First-principles data

According to DFT-r2SCAN, a stack with a mixed oxide of gadolinium (50%) and polonium (50%) between amorphous SiO2 and amorphous HfO2 (remark: a learned potential made the glass) has a thickness increase of 2.88 Å and an energy per cation with respect to the bulk crystalline oxide of -0.103 eV.
According to DFT-r2SCAN, a stack with a mixed oxide of barium (50%) and uranium (50%) between amorphous SiO2 and amorphous HfO2 (remark: a learned potential made the glass) has a thickness increase of 3.56 Å and an energy per cation with respect to the bulk crystalline oxide of -0.879 eV.